amorphous oxide of Ga and Zn in the atomic ratio 1:1, O atom (neighbours Ga at 1.87 Å (which has 5 O), Zn at 1.92 Å (4 O), Zn at 1.95 Å (4 O); 5.95 Å from the defect) at an O vacancy holding one H (charge 0; as H on metal; the missing O was bonded to 2 Ga and 1 Zn; nearest metals Zn at 1.8 Å, Ga at 1.9 Å, Zn at 2.5 Å, Ga at 2.8 Å and Ga at 3.3 Å) by LAK on r2SCAN geometries (remark: not checked against measurements; a learned potential made the glass; this form is never the stable one in HSE06) => A_iso(¹⁷O) -79.0 MHz, principal ¹⁷O HFCC (smallest in magnitude) -67.0 MHz, ¹⁷O hyperfine principal value (intermediate in magnitude) -67.0 MHz, largest-magnitude principal value of the ¹⁷O hyperfine tensor -102 MHz